TeO₂(101) with a Cu₃Ge(001) overlayer
functional: r2SCAN+rVV10 with HSE06 band edges
remark: this method failed a lab check: a barrier's change between two metals on one substrate
E_c − E_F at the interface: 1.47 eV
E_F − E_v at the interface: 2.65 eV